DFT results

compound	symmetry	lab value	method	result
Mn5C2	C2/c, monoclinic	-	DFT (r2SCAN)	C44 129 GPa; C55 113 GPa; C66 28.2 GPa; C15 -11.8 GPa; C25 1.1 GPa; C35 1.0 GPa
α-copper(II) pyroarsenate	-	-	DFT (r2SCAN)	C46 15.6 GPa
ScMgAg2	Fm-3m, cubic	-	DFT (r2SCAN)	3d-projected local density of states at the Fermi level per eV per scandium atom 1.42; 4d-projected local density of states at the Fermi level per eV per silver atom 0.055
C5H3CuN5O2	C2/c	-	r2SCAN+rVV10	⟨V_Bader⟩(Cu) 9.3 Å3; ⟨V_Bader⟩(C) 8.3 Å3; ⟨V_Bader⟩(O) 16.9 Å3; ⟨V_Bader⟩(N) 13.6 Å3; ⟨V_Bader⟩(H) 5.6 Å3
RbNpS2	R-3m, rhombohedral	-	r2SCAN+rVV10	electron DOS mass m_de 0.77 mₑ; effective density of states in the conduction band at room temperature 1.7e+19 cm^-3; energy separation to the next conduction band of the same spin 0.64 eV; energy separation to the opposite-spin conduction band minimum 0.47 eV; m_h* 1.1 mₑ; hole density-of-states effective mass 1.5 mₑ
BaPtGa4	Pmma, orthorhombic	-	DFT (r2SCAN)	5p orbital population per Ba atom (occupied states) 5.9; Ba 5p-band center vs. E_F (occupied states) -13.92 eV; 5d orbital population per Pt atom (occupied states) 8.9; Pt 5d-band center vs. E_F (occupied states) -4.38 eV; 4s orbital population per Ga atom (occupied states) 1.2; Ga 4s-band center vs. E_F (occupied states) -6.16 eV
SrPt2Sb2	P4/nmm, tetragonal	-	DFT (r2SCAN)	V/N 23.4 Å³ per atom
Am2Zr7O16	R-3, rhombohedral	-	r2SCAN shifted to the HSE06 gap	long-wavelength index of refraction 2.46; electronic dielectric constant 6.06; RI at 589 nm 2.28; optical anisotropy Δn in the long-wavelength limit 0.087; refractive-index anisotropy at 589 nm 0.543; lowest photon energy with direct absorption coefficient α_dir ≥ 1 μm⁻¹ 1.42 eV
Y8CuTe4Se3	R-3m, rhombohedral	-	r2SCAN+rVV10	4d orbital population per Y atom (occupied states) 2.2; Y 4d-band center vs. E_F (occupied states) -3.02 eV; 3d orbital population per Cu atom (occupied states) 9.6; Cu 3d-band center vs. E_F (occupied states) -3.48 eV; 5s orbital population per Te atom (occupied states) 1.6; Te 5s-band center vs. E_F (occupied states) -12.58 eV
Ba2ZnGa3Sn4	P-4m2, tetragonal	-	DFT (r2SCAN)	average QTAIM charge of Ba 1.29 e; average QTAIM charge of Zn -0.11 e; average QTAIM charge of Ga -0.23 e; average QTAIM charge of Sn -0.44 e
MnNi5	P-62m, hexagonal	-	DFT (r2SCAN)	principal component of the electric field gradient at the manganese site 0.57 ×10²¹ V/m²; EFG asymmetry parameter η at the Mn site 0.00; abs(C_Q) for Mn 4.55 MHz; frequency of the uppermost Mn NQR line 1.37 MHz
MgVNi6	P4/mmm	-	DFT (r2SCAN)	Im ε_inter at ħω = 0.5 eV 39; Im ε_inter at ħω = 0.75 eV 66; Im ε_inter at ħω = 1 eV 65; Im ε_inter at ħω = 1.25 eV 56; Im ε_inter at ħω = 1.5 eV 59; Im ε_inter at ħω = 2 eV 38
Ba3MgSb2O9	P63/mmc	-	DFT (r2SCAN)	principal component of the electric field gradient at the magnesium site 0.107 ×10²¹ V/m²; EFG asymmetry parameter η at the Mg site 0.00; abs(C_Q) for Mg 0.513 MHz; frequency of the uppermost Mg NQR line 0.154 MHz; principal component of the electric field gradient at the antimony site 2.13 ×10²¹ V/m²; EFG asymmetry parameter η at the Sb site 0.00
PdAu5Bi4	I4, tetragonal	-	DFT (r2SCAN)	L* 87; a* 0.00; CIELAB b* 6; C* (CIELAB color) 6
Cr6MnFe	P4/mmm, tetragonal	-	DFT (r2SCAN)	Im ε_inter at ħω = 0.5 eV 29; Im ε_inter at ħω = 0.75 eV 28; Im ε_inter at ħω = 1 eV 23; Im ε_inter at ħω = 1.25 eV 19; Im ε_inter at ħω = 1.5 eV 20; Im ε_inter at ħω = 2 eV 24
CoZnSn	P2_1/m, monoclinic	-	DFT (r2SCAN)	⟨V_Bader⟩(Co) 13.3 Å3; ⟨V_Bader⟩(Zn) 14.4 Å3; ⟨V_Bader⟩(Sn) 22.2 Å3
Li3Y3PaS8	R-3m, rhombohedral	-	hybrid DFT (HSE06)	theoretical band gap 1.47 eV
K4GdNp3O12	C2/m	-	r2SCAN+U	net magnetic moment μ 0.45 μ_B/atom
CoNiAs2	P-3m1, trigonal	-	DFT (r2SCAN)	normalized volume derivative of the magnetic moment, (V/M)(dM/dV) 15.7; B 151 GPa
Y12ScIn3	P4/mmm, tetragonal	-	DFT (r2SCAN)	site-projected magnetic moment of Sc 0.27 μB
Ti2TaNb5	I4/mmm, tetragonal	-	DFT (r2SCAN)	average QTAIM charge of Ti 0.87 e; average QTAIM charge of Ta -0.42 e; average QTAIM charge of Nb -0.26 e
ScZr4N5	I4/m, tetragonal	-	DFT (r2SCAN)	3d orbital population per Sc atom (occupied states) 1.5; Sc 3d-band center vs. E_F (occupied states) -4.21 eV; 4d orbital population per Zr atom (occupied states) 2.4; Zr 4d-band center vs. E_F (occupied states) -4.31 eV; 2p orbital population per N atom (occupied states) 4.2; N 2p-band center vs. E_F (occupied states) -5.12 eV
Dy11In6Si4	I4/mmm	-	DFT (r2SCAN)	3p orbital population per Si atom (occupied states) 3.1; Si 3p-band center vs. E_F (occupied states) -1.94 eV
Th2Te3O11	P21/c	-	DFT (r2SCAN)	energy spacing of the two uppermost valence bands 0.00 eV
SmPO4	P6422	-	DFT (r2SCAN)	m_n* parallel to the (001) plane 0.83 mₑ; electron effective mass along [001] 0.72 mₑ
ScHf2Pd9	P4/mmm, tetragonal	-	DFT (r2SCAN)	Im ε_inter at ħω = 0.5 eV 7.4; Im ε_inter at ħω = 0.75 eV 1.5; Im ε_inter at ħω = 1 eV 1.3; Im ε_inter at ħω = 1.25 eV 4.5; Im ε_inter at ħω = 1.5 eV 12; Im ε_inter at ħω = 2 eV 34
Li5Cu4P6	Immm, orthorhombic	-	DFT (r2SCAN)	density of states at the Fermi level 0.22 per eV per atom
Ag3(NO3)2(N3)	Cmc21	-	r2SCAN shifted to the HSE06 gap	long-wavelength index of refraction 1.96; electronic dielectric constant 3.83; RI at 589 nm 2.03; optical anisotropy Δn in the long-wavelength limit 0.558; refractive-index anisotropy at 589 nm 0.644; Abbe no. 18
ErPS4	I4_1/acd, tetragonal	-	DFT (r2SCAN)	⟨V_Bader⟩(Er) 15.3 Å3; ⟨V_Bader⟩(P) 9.8 Å3; ⟨V_Bader⟩(S) 27.4 Å3
Y4Au3Sn	Pmm2, orthorhombic	-	DFT (r2SCAN)	bulk modulus B_0 81 GPa
La2Pt4Ga3	Cmce, orthorhombic	-	DFT (r2SCAN)	theoretical band gap 0.00 eV
rutile MnF2	P42/mnm	band gap = 9.0 eV (rutile)	hybrid DFT (HSE06)	theoretical min. direct gap 4.84 eV